First-principles data

With GGA-PBEsol, we obtain for AuHfNb [P4/nmm] a lowest zone-centre optic mode frequency (negative when imaginary) of 67.83 cm-1.

With GGA-PBEsol, we obtain for Ba2Cu3O6Sm (101) [P4/mmm] (3.7 Å film) a work function φ of 3.88 eV.

With PBEsol+D3(BJ), we obtain for P substituting for Se (site 3 of 3) in Cd2Hg3Se3Te2 [Cm] (1 in 9) (remark: doubtful: it includes the strain energy of another functional's geometry) a substitution energy E_sub of 1.33 eV.

With HSE06, we obtain for a neutral H vacancy (2-fold site) in B5H3O11Sr2 [C2] (42-atom cell) a calculated widest band gap in the vicinity of the Fermi level of 3.764 eV, a calculated HOMO-LUMO gap of 3.764 eV, a net spin magnetic moment per cell of 1 μ_B and a largest single-site spin moment (m_max) of 0.687 μ_B.

Calculations on Se2TeY4 [R-3m] with r²SCAN yield a lattice constant a of 4.061 Å and a unit-cell parameter c of 40.34 Å.

Calculations on Mn2SiW (110) [Fm-3m] (8.1 Å film) with WC yield a density of electronic states g(E) within roughly 0.2 eV on either side of the Fermi level of 0.950 states/eV per atom, a spin polarisation in the vicinity of the Fermi level of -25.54 % and a largest single-site spin moment (m_max) of 1.531 μ_B.

With PET-OMat-S (machine-learned potential), we obtain for a neutral Cd vacancy (site 1 of 2) in CdO4Zn3 [Pm] (32-atom cell, from the pure elements) a formation energy E_f of 4.38 eV.

Calculations on Hg substituting for Ag in Ag2BeSnTe4 [I-42m] (1 in 8) with r²SCAN yield a lattice constant a of 6.153 Å, a unit-cell parameter c of 12.99 Å, a doped-site bond distance d_avg, averaged over the 4 nearest neighbours of 2.835 Å and a relative variation of the volume per atom of 1.239 %.

Calculations on Cl substituting for Te (site 2 of 2) in CdCu2SSnTe3 [Cm] (1 in 12) with HSE06 yield a calculated HOMO-LUMO gap of 0.000 eV.

Calculations on CdO5Zn4 (100) [I-4] (3.7 Å film) with r2SCAN+D4 yield a VBM depth below vacuum of 6.44 eV.

Calculations on S substituting for Se (site 3 of 3) in La6GeSe5 [C2/m] (1 in 15) with HSE06 yield a substitution energy E_sub of -0.18 eV.

Calculations on CoCr12Nb4Ni3Ta4 [C2/m] with r²SCAN (remark: doubtful: the cells may be in different spin or electronic states, so their differences needn't come from the stated change) yield a density of electronic states g(E) within roughly 0.4 eV on either side of the Fermi level of 1.181 states/eV per atom and a formation energy referenced to the P2/m phases of TaNbCr3Co and TaNbCr3Ni of 11.19 meV/atom.

With r2SCAN+D3(BJ), we obtain for Nb substituting for Re in Ca3O6Re [P21/c] (1 in 4) a density of electronic states g(E) within roughly 0.4 eV on either side of the Fermi level of 0.243 states/eV per atom, a spin polarisation in the vicinity of the Fermi level of 72.36 %, a net spin magnetic moment per cell of 2 μ_B and a largest single-site spin moment (m_max) of 0.395 μ_B.

With GGA-PBEsol, we obtain for Si substituting for Ge in Ba5BiGe2 [Fmmm] (1 in 8) a density of electronic states g(E) within roughly 0.4 eV on either side of the Fermi level of 0.571 states/eV per atom.

With GGA-PBEsol, we obtain for Cs2LiDyBr6 [P4/mmm] a ΔEf of -1.92 eV/atom.

With HISS, we obtain for Cl2FRb (010) [Cm] (4.6 Å film) an electron affinity (EA) of 2.79 eV.